When the Si-O bond-breaking step in wet etching of Hf silicate by aqueous HF2⁻ (cluster model Si(OH)3-OHf(OH)3) (3 additional explicit water molecules, 1 M etchant, associative mechanism) is calculated with LC-ωPBE-D3(BJ)/SMD//B3LYP-D4 (remark: this method missed its lab check; the change with temperature is unreliable; the metal has fewer neighbors than in many solids, so may react far more easily than its film; the metal may hold too few waters; forms with a further bridge, which can be much lower, were left out), the common logarithm of the transition-state theory (TST) rate per bond per second in 1 molar etchant at 80 °C is 3.5.

We ran PBE0-D3(BJ)/SMD//B3LYP-D4 on the aqueous cleavage of the Si-N bond of Si(SiH3)(NH2)2-NHSiH3 (a cluster model of silicon-rich nitride) by water (helped by H3PO4) (3 additional explicit water molecules, 1 M etchant, associative mechanism) (remark: this method missed its lab check; the change with temperature is unreliable; probably overstates the barrier, as another protonated group would leave first; another of the molecules may react from a side branch more easily; ωB97M-V's Si-N barriers are far below those from measured etch rates) and found that its common logarithm of the transition-state theory (TST) rate per bond per second in 1 molar etchant at 80 °C is 7.3.

When aqueous-phase silicon–nitrogen bond scission by two HF in silicon nitride modeled as the Si(NH2)(OH)2-NHSiH3 cluster (microsolvated by 3 additional H2O, c(preassociated etchant) = 1 mol/L, associative path) is calculated with LC-ωPBE-D3(BJ)/SMD//B3LYP-D4 (remark: this method missed its lab check; the change with temperature is unreliable; probably overstates the barrier, as another protonated group would leave first; ωB97M-V's Si-N barriers are far below those from measured etch rates), the log10(k_Eyring/s⁻¹) per bond at 80 °C with 1 mol/L pre-associated etchant is 8.0.

When the cleavage of the In–N bond by aqueous OH⁻ in the In(OH)2(H2O)-NHIn(OH)2(H2O) cluster model of InN (1 M etchant, +3 explicit H2O, hydrolytic cleavage) is calculated with ωB97M-V/SMD//B3LYP-D4 (remark: this method missed its lab check; the metal has fewer neighbors than in many solids, so may react far more easily than its film; the metal may hold too few waters; ωB97M-V's barriers on metals are below measured ones; forms with a further bridge, which can be much lower, were left out), the common logarithm of the transition-state theory (TST) rate per bond per second in 1 molar etchant at 25 °C is 2.1.

We ran PBE0-D3(BJ)/SMD//B3LYP-D4 on aqueous Si–N cleavage of the SiF3-NHSiF3 cluster model of SiN_x with water as the reactant and H3PO4 as the promoter (3 additional explicit water molecules, 1 M etchant, associative mechanism) (remark: this method missed its lab check; the change with temperature is unreliable; ωB97M-V's Si-N barriers are far below those from measured etch rates) and found that its common logarithm of the transition-state theory (TST) rate per bond per second in 1 molar etchant at 80 °C is 5.7 and its common logarithm of the transition-state theory (TST) rate per bond per second in 1 molar etchant at 160 °C is 5.0.

We ran LC-ωPBE-D3(BJ)/SMD//B3LYP-D4 on the H3PO4-assisted aqueous reaction Si(OH)3-OSi(NH2)3 + H2O (Si–O cleavage, Si oxynitride cluster model) (3 additional explicit water molecules, 1 M etchant, associative mechanism) (remark: this method missed its lab check; the change with temperature is unreliable) and found that its common logarithm of the transition-state theory (TST) rate per bond per second in 1 molar etchant at 80 °C is 0.7 and its common logarithm of the transition-state theory (TST) rate per bond per second in 1 molar etchant at 160 °C is 2.3.

We ran PBE0-D3(BJ)/SMD//B3LYP-D4 on H3O⁺-mediated In–N bond hydrolysis in InF2(H2O)–NHIn(OH)2(H2O) (InN cluster model) in aqueous solution (1 M etchant, +3 explicit H2O, hydrolytic cleavage) (remark: this method missed its lab check; the change with temperature is unreliable; the metal has fewer neighbors than in many solids, so may react far more easily than its film; the metal may hold too few waters; ωB97M-V's barriers on metals are below measured ones; forms with a further bridge, which can be much lower, were left out) and found that its common logarithm of the transition-state theory (TST) rate per bond per second in 1 molar etchant at 80 °C is 1.3 and its common logarithm of the transition-state theory (TST) rate per bond per second in 1 molar etchant at 160 °C is 3.5.

When aqueous H2O2 oxidation of Si–H in SiH2(SiH3)-H with NH3 present, a cluster model of Si (microsolvated by 3 additional waters, 1 M etchant with its components preassociated, oxidation via a stepwise route) is calculated with DLPNO-CCSD(T)/CBS//B3LYP-D4 plus ωB97M-V/SMD solvation (remark: this method missed its lab check; the change with temperature is unreliable), the log10(k_Eyring/s⁻¹) per bond at 80 °C with 1 mol/L pre-associated etchant is -4.0.

We ran PBE0-D3(BJ)/SMD//B3LYP-D4 on cleavage of the Zr–O bond by the oxygen atom of NH2OH in a Zr(OH)3-OZr(OH)3 cluster representing ZrO2 in water (explicit solvation by 3 further H2O, 1 mol dm⁻³ etchant, mechanism in which the metal first coordinates the new ligand) (remark: this method missed its lab check; the change with temperature is unreliable; the metal has fewer neighbors than in many solids, so may react far more easily than its film; the metal may hold too few waters; ωB97M-V's barriers on metals are below measured ones; forms with a further bridge, which can be much lower, were left out) and found that its common logarithm of the transition-state theory (TST) rate per bond per second in 1 molar etchant at 80 °C is 6.2.

When the aqueous cleavage of the Ge-O bond of Ge(OH)3-OGe(OH)3 (a cluster model of GeO2) by HF (no further explicit waters, etchant at 1 mol/L, associative path) is calculated with PBE0-D3(BJ)/SMD//B3LYP-D4 (remark: this method missed its lab check; the change with temperature is unreliable), the common logarithm of the transition-state theory (TST) rate per bond per second in 1 molar etchant at 80 °C is 3.1.

We ran r2SCAN-D4/SMD//B3LYP-D4 on the aqueous cleavage of the Si-O bond of Si(CH3)2-O in the ring Si(CH3)2O(SiH2O)3 (a cluster model of a low-k organosilicate) by HF with H3O⁺ (with 3 extra waters treated explicitly, 1 mol L⁻¹ preassembled etchant, direct pathway involving no adduct) (remark: this method missed its lab check; the change with temperature is unreliable) and found that its log10(k_Eyring/s⁻¹) per bond at 80 °C with 1 mol/L pre-associated etchant is -1.8.

When the oxidation by H2O2 in water of the Si-C bond of Si(OH)F2-CH2SiH3, a molecular model of SiC or SiCO (microsolvated by 3 additional H2O, c(etchant) = 1 mol/L, oxidation in multiple steps) is calculated with PBE0-D3(BJ)/SMD//B3LYP-D4 (remark: this method missed its lab check; the change with temperature is unreliable), the common logarithm of the transition-state theory (TST) rate per bond per second in 1 molar etchant at 80 °C is -6.2.

We ran LC-ωPBE-D3(BJ)/SMD//B3LYP-D4 on the aqueous cleavage of the Ge-Si bond of Ge(SiH3)3-SiH3 (a cluster model of SiGe) by F⁻ with NH4⁺ (3 further explicit waters, etchant at 1 mol/L, its parts already together, direct path with no adduct) (remark: this method missed its lab check; the change with temperature is unreliable; a lower path may exist; ωB97M-V's barriers for Ge and SiGe are far above those from measured etch rates) and found that its log10(k_Eyring/s⁻¹) per bond at 80 °C with 1 mol/L pre-associated etchant is -19.6.

When Ge–Ge bond cleavage in the SiGe cluster model Ge(SiH3)2(OH)-GeH3 by OH⁻ in aqueous solution (3 additional explicit water molecules, 1 M etchant, associative mechanism) is calculated with ωB97M-V/SMD//B3LYP-D4 (remark: this method missed its lab check; ωB97M-V's barriers for Ge and SiGe are far above those from measured etch rates), the common logarithm of the transition-state theory (TST) rate per bond per second in 1 molar etchant at 25 °C is -2.0 and the per-bond log_10(k_TST/L mol⁻¹ s⁻¹) at 25 °C in the dilute limit is -2.0.

When the Si-Si cleavage reaction between F⁻(aq) and the Si(SiH3)(OH)2-SiH3 cluster model of silicon (4 additional explicit water molecules, 1 M etchant, associative mechanism) is calculated with PBE0-D3(BJ)/SMD//B3LYP-D4 (remark: this method missed its lab check; the change with temperature is unreliable), the common logarithm of the transition-state theory (TST) rate per bond per second in 1 molar etchant at 80 °C is 4.7.

We ran PBE0-D3(BJ)/SMD//B3LYP-D4 on the aqueous cleavage of the Si-Ge bond of Si(OH)-Ge at a corner of a ten-atom cage cut from silicon and capped with H, as on a (111) face, with Si elsewhere (a cluster model of SiGe) by F⁻ (3 additional explicit water molecules, 1 M etchant, associative mechanism) (remark: this method missed its lab check; the change with temperature is unreliable; ωB97M-V's barriers for Ge and SiGe are far above those from measured etch rates) and found that its common logarithm of the transition-state theory (TST) rate per bond per second in 1 molar etchant at 80 °C is 2.4.